The band of the N-H stretch of weakly hydrogen-bonded NH bonded to three Al (the lower in wavenumber of 2 such; one mode per cell) at the reacting site after the step O-H* + MoO2Cl2 → O-MoO2Cl* + HCl on AlN(10$\bar{1}$0) slab with a single H adsorbed on every top-layer N and a single OH on every top-layer Al (0.9 nm² cell) was studied in DFT-PBEsol (remark: the product may have lower forms), where its harmonic frequency ω equals 3227 cm^-1. The band of the rock of CH3 bonded to C (mixed with the skeletal bend at Mo bonded to four N; the 4th highest in wavenumber of 4 such; one mode per cell) at the reacting site after the step N-H* + Mo(NtBu)2(NMe2)2 → N-Mo(NtBu)2(NMe2)* + HNMe2 on (0001) surface of β-Si$_{3}$N$_{4}$ bearing 6.0 NH$_{2}$ and 6.0 NH per square nanometer (1.5 nm² cell) was studied in DFT-PBEsol (remark: such values missed their lab check in r2SCAN+rVV10; the product may have lower forms; less sure, as it couples to atoms that were held), where its harmonic frequency ω equals 297 cm^-1. Within r2SCAN+rVV10, the band of the Al-C stretch of CH3 bonded to Al (mixed with the rock of CH3 bonded to Al; one mode per cell) at the reacting site after the step AlMe3 → AlMe2* + Me* on Ru(0001)-(2×2)-O (hcp hollow, 1/4 ML) (1.0 nm² cell) (remark: such values missed their lab check in r2SCAN+rVV10; the product may have lower forms) is found to have a harmonic frequency ω of 672 cm^-1. A gain peak (mostly the C-H stretch of CH2 bonded to C and N) in the infrared difference spectrum (after less before, reacting groups only, field normal to the surface, 20 cm-1 line width) of the step Si-H* + Hf(NEtMe)4 → Si-Hf(NEtMe)3* + HNEtMe on (2×1)-reconstructed Si(100) surface with each dimer atom capped by a single H (1.2 nm² cell) was studied in r2SCAN+rVV10 (remark: the product may have lower forms), where its harmonic frequency ω equals 2949 cm^-1.